First-principles data

## ordered Mg₀.₂₅Zn₀.₇₅O (I222), nitrogen-for-oxygen substitution, under -1.5% of biaxial strain in the (100) plane, 1 in 16
DFT (PBE) results
cell length a: 4.545 Å
lattice parameter b: 4.718 Å
c: 9.087 Å
average nearest-neighbor distance at the 4-coordinate dopant site: 1.980 Å
lattice volume change on a per-atom basis: 0.120 %